First-principles data

silicon monotelluride (SiTe) in P2$_1$3, No. 198 / r2SCAN+rVV10 / formation energy: 0.27 eV per atom